Crystal & Symmetry & Theory & Mean nearest-neighbour (NN) distance of tantalum for a coordination number of 8 [Å] \\
\hline
Ta2Pt2SSe7 & Pm & PBE+D3(BJ) & 2.695 \\